Simulation summary

Crystal  Space group  Theory  Result
BaZn(BO3)F  P-6  r2SCAN  mean Bader charge (Ba) 1.68 e; mean Bader charge (Zn) 1.37 e; mean Bader charge (B) 2.40 e; mean Bader charge (O) -1.54 e; mean Bader charge (F) -0.84 e
Ba2GeSe2S2  P21/m  r2SCAN+rVV10  distance to the next valence band 0.11 eV
Ba2Zn5Si3  P4mm  r2SCAN  shear modulus 42.9 GPa; Young's modulus 105 GPa; Poisson ratio 0.22; density 5.50 g/cm³; hydrostatic bulk modulus 62.9 GPa; universal anisotropy index 0.29
Ag2In  C2/c  r2SCAN  permittivity at 633 nm (ε1) -15; permittivity at 633 nm (ε2) 15
SrCaSb2As2  Pm  r2SCAN+rVV10  bulk modulus 44 GPa
K2Hf(OH)6  R-3  r2SCAN+rVV10  calculated least direct gap with spin-orbit coupling 5.82 eV
HfZr6Ti2  P6/mmm  r2SCAN  permittivity at 633 nm (ε1) 4.9; permittivity at 633 nm (ε2) 25
Cs2TiOF4  Cmcm  r2SCAN  energy of formation -3.33 eV per atom